DFT results

| Crystal | System | Theory | Remark | Result |
|---|---|---|---|---|
| bare tungsten(110) | reaction Zr(NMe2)4 → C8H23N4Zr* + H* (by C-H scission; Zr(NMe2)4 = tetrakis(dimethylamido)zirconium) at a full inhibitor layer of aniline (bound by aniline → C6H6N* + ½ H2; 2.7 per nm²), less one molecule per cell,, 1.48 nm² cell | r2SCAN+rVV10 | - | reacting C-H distance at the transition state 1.59 Å; reacting H-W distance at the transition state 2.14 Å; reacting C-W distance at the transition state 2.65 Å |
| bare copper(111) | reaction Ru(EtCp)2 → C14H17Ru* + H* (by C-H scission; Ru(EtCp)2 = bis(ethylcyclopentadienyl)ruthenium) at a full inhibitor layer of (dimethylamino)dimethyl(octyl)silane (bound by SiMe2(nOct)(NMe2) → SiC12H28N* + ½ H2; 1.3 per nm²), 1.48 nm² cell | r2SCAN+rVV10 | an unconfirmed saddle; the inhibitors move aside, over an unknown barrier | reacting C-H distance at the transition state 1.62 Å; reacting H-Cu distance at the transition state 1.74 Å; reacting C-Cu distance at the transition state 2.05 Å |
| Ru(0001) with O adatoms occupying 25% of the hcp hollow sites in a (2×2) array | reaction Ru(tmm)(CO)3 → C7H5O3Ru* + H* (by C-H scission, on the surface's metal atoms; Ru(tmm)(CO)3 = tricarbonyl(trimethylenemethane)ruthenium) at a full inhibitor layer of aniline (bound by aniline → C6H6N* + ½ H2; 4.0 per nm²), 1.76 nm² cell | r2SCAN+rVV10 | an unconfirmed saddle; includes a rearrangement of the surface; the inhibitors move aside, over an unknown barrier | reacting C-H distance at the transition state 1.72 Å; reacting H-Ru distance at the transition state 1.67 Å; reacting C-Ru distance at the transition state 2.12 Å |
| bare Pt(111) | reaction Hf(NMe2)4 → C8H23HfN4* + H* (by C-H scission; Hf(NMe2)4 = tetrakis(dimethylamido)hafnium) at a full inhibitor layer of butylphosphonic acid (bound by BuPO3H2 → PC4H10O3* + ½ H2; 4.8 per nm²), less one molecule per cell,, 1.67 nm² cell | r2SCAN+rVV10 | the reference layer relaxed to a lower form | reacting C-H distance at the transition state 1.39 Å; reacting H-Pt distance at the transition state 1.89 Å; reacting C-Pt distance at the transition state 3.24 Å |
| clean (010) surface of orthorhombic NiSi (Pnma, b < a and b < c) | reaction Hf(NMe2)4 → C8H23HfN4* + H* (by C-H scission; Hf(NMe2)4 = tetrakis(dimethylamido)hafnium) at a full inhibitor layer of aniline (bound by aniline → C6H6N* + H*; 2.7 per nm²), less one molecule per cell,, 1.13 nm² cell | r2SCAN+rVV10 | an unconfirmed saddle; the slab has a lower form | reacting C-H distance at the transition state 1.63 Å; reacting H-Ni distance at the transition state 1.51 Å; reacting C-Si distance at the transition state 2.57 Å |
| bare Co(0001) | reaction Ru(tmm)(CO)3 → C7H5O3Ru* + H* (by C-H scission; Ru(tmm)(CO)3 = tricarbonyl(trimethylenemethane)ruthenium) at a full inhibitor layer of butylphosphonic acid (bound by BuPO3H2 → PC4H10O3* + ½ H2; 5.4 per nm²), less one molecule per cell,, 1.47 nm² cell | r2SCAN+rVV10 | an unconfirmed saddle; the inhibitors move aside, over an unknown barrier | reacting C-H distance at the transition state 1.76 Å; reacting H-Co distance at the transition state 1.49 Å; reacting C-Co distance at the transition state 2.06 Å |
| CoSi<sub>2</sub>(111) (bare, Si-Co-Si termination) | reaction Hf(NMe2)4 → C8H23HfN4* + H* (by C-H scission; Hf(NMe2)4 = tetrakis(dimethylamido)hafnium) at a full inhibitor layer of (dimethylamino)trimethylsilane (bound by SiMe3(NMe2) → SiC5H14N* + H*; 2.7 per nm²), less one molecule per cell,, 1.10 nm² cell | r2SCAN+rVV10 | - | reacting C-H distance at the transition state 1.59 Å; reacting H-Si distance at the transition state 1.88 Å; reacting C-Si distance at the transition state 3.05 Å |
| bare TiN(100) surface | reaction AlHMe2 → C2H6Al* + H* (by C-H scission, on the surface's metal atoms; AlHMe2 = hydridodimethylaluminium) at a full inhibitor layer of aniline (bound by aniline → C6H6N* + ½ H2; 4.5 per nm²), 1.78 nm² cell | r2SCAN+rVV10 | an unconfirmed saddle | reacting C-H distance at the transition state 1.83 Å; reacting H-Ti distance at the transition state 1.83 Å; reacting C-Ti distance at the transition state 2.14 Å |